Simulation summary

crystal; system; theory; remark; shortest bond from adsorbate F to surface Zn [Å]
F2 adsorbed on hydroxylated wurtzite ZnO(0001), with 5.6 bridging OH per nm²; coverage 0.92 per nm², reacted: split into 2 × F (on Zn), 1 F-F bond opened; r²SCAN+rVV10; "a self-trapped state could be lower; the gap nearly closes, so it's sensitive to the cell and method; the slab has an unscreened polarization field"; 2.14